DFT results

Crystal	Symmetry	System	Method	Remark	Result
Pd4BiAs3	Imm2	(010) surface, 12.0 Å film	optB88-vdW	-	average DOS within approximately ±0.2 eV of the Fermi level 0.543 states/eV per atom
Mg2ScPd	F-43m	(110) face, thickness t = 7.1 Å	v2-sregTM	-	average DOS within approximately ±0.2 eV of the Fermi level 0.860 states/eV per atom
HfPdCuIn	F-43m	(110) face, thickness t = 6.8 Å	TM	-	average DOS within approximately ±0.2 eV of the Fermi level 0.760 states/eV per atom
Rh4CoGa5	P4/mmm	-	r2SCAN meta-GGA	-	average DOS within approximately ±0.2 eV of the Fermi level 0.264 states/eV per atom; spin polarization ratio near the Fermi energy 18.74 %; maximum site-projected spin moment 1.126 Bohr magnetons
V3Ag2	I4/mmm	(110) face, thickness t = 6.4 Å	BLYP	-	average DOS within approximately ±0.2 eV of the Fermi level 0.827 states/eV per atom
Au4InSnSb2	I4/mmm	(100) face, thickness t = 8.5 Å	HSE06 hybrid DFT	doubtful	average DOS within approximately ±0.2 eV of the Fermi level 0.358 states/eV per atom
La4AgAl	P4/mmm	(101) face, thickness t = 10.9 Å	r2SCAN+SOC	-	average DOS within approximately ±0.2 eV of the Fermi level 1.128 states/eV per atom
ordered WSi1.5Ge0.5	Amm2	(010) face, thickness t = 9.1 Å	GGA-PBEsol	doubtful	average DOS within approximately ±0.2 eV of the Fermi level 0.490 states/eV per atom
MgScNi	P4/mmm	(101) surface, 9.1 Å film	DFT-LDA	-	average DOS within approximately ±0.2 eV of the Fermi level 0.791 states/eV per atom
Ru4Pt3	I4/mmm	-	HSE06 hybrid DFT	-	average DOS within approximately ±0.2 eV of the Fermi level 0.626 states/eV per atom
BaZnAl2	R-3m	(11-20) face, thickness t = 8.6 Å	PBEsol+D3(BJ)	-	average DOS within approximately ±0.2 eV of the Fermi level 0.671 states/eV per atom
ScTi2N3	Immm	(010) face, thickness t = 6.4 Å	DFT-LDA	-	average DOS within approximately ±0.2 eV of the Fermi level 0.384 states/eV per atom
LaAu2ZnGa2	P-3m1	(11-20) face, thickness t = 8.8 Å	BLYP	-	average DOS within approximately ±0.2 eV of the Fermi level 0.673 states/eV per atom
TaCuZn2	P4mm	(110) surface, 5.9 Å film	r2SCAN+D3(BJ)	-	average DOS within approximately ±0.2 eV of the Fermi level 0.430 states/eV per atom
CrB-type HfAl	-	(110) face, thickness t = 9.3 Å	vdW-DF-cx	-	average DOS within approximately ±0.2 eV of the Fermi level 0.944 states/eV per atom
Mn3Co	P4/mmm	(110) face, thickness t = 3.9 Å	HSE06 hybrid DFT	-	average DOS within approximately ±0.2 eV of the Fermi level 0.352 states/eV per atom; spin polarization ratio near the Fermi energy -20.72 %; maximum site-projected spin moment 3.857 Bohr magnetons
ZrCoPt2	I4/mmm	(100) surface, 3.9 Å film	GGA-PBEsol	-	average DOS within approximately ±0.2 eV of the Fermi level 0.943 states/eV per atom; maximum site-projected spin moment 1.274 Bohr magnetons
Ca5Ag4Zn	-	(101) film, approx. thickness: 7 Å, orientation: {510} (parent cubic basis), substitution: Li for outermost Ag	rev-vdW-DF2	-	average DOS within approximately ±0.2 eV of the Fermi level 0.777 states/eV per atom
SrRu2SiP	I4mm	(100) face, thickness t = 4.1 Å	HSE06 hybrid DFT	-	average DOS within approximately ±0.2 eV of the Fermi level 0.426 states/eV per atom
Hf2Au3	I4/mmm	(110) face, thickness t = 4.9 Å	HISS	-	average DOS within approximately ±0.2 eV of the Fermi level 0.531 states/eV per atom
ZrTiSi	I4/mmm	(001) face, thickness t = 7.3 Å	HSE06 hybrid DFT	-	average DOS within approximately ±0.2 eV of the Fermi level 0.724 states/eV per atom
MgPt2Zn2Ga2	R-3m	(11-20) face, thickness t = 4.3 Å	r2SCAN meta-GGA	-	average DOS within approximately ±0.2 eV of the Fermi level 0.448 states/eV per atom
CaFeSn3	I4mm	(100) face, thickness t = 7.1 Å	HSE06 hybrid DFT	doubtful	average DOS within approximately ±0.2 eV of the Fermi level 0.323 states/eV per atom; spin polarization ratio near the Fermi energy 10.98 %
PtAg2Cu3	Pmmm	-	GGA-PBEsol	-	average DOS within approximately ±0.2 eV of the Fermi level 0.312 states/eV per atom; shear modulus (VRH average) 44.01 GPa; isotropic Young's modulus in the Voigt–Reuss–Hill (VRH) scheme 121.2 GPa; VRH Poisson's ratio 0.377; polycrystalline longitudinal elastic wave velocity vl 4.300 km/s; polycrystalline shear wave velocity 1.913 km/s